Compound; Case; Functional; Remark; Result
interstitial H in amorphous In-Ga oxide (In:Ga = 3:1); 180-atom sample no. 8, Fermi level at the conduction band minimum, against ½H2; r²SCAN; "a learned potential made the glass; the activation energy is too high, to judge by measurements"; lowest formation energy plus long-range migration barrier (charge +1) -0.23 eV
O-vacancy defect in an a-In-Zn-O film composition of In:Zn = 2:1 (atomic); sample #1 (168 atoms), Fermi level at the CBM, relative to ½O2; HSE; "a learned potential made the glass; not checked against measurements"; lowest formation energy plus long-range migration barrier (charge +2) 2.19 eV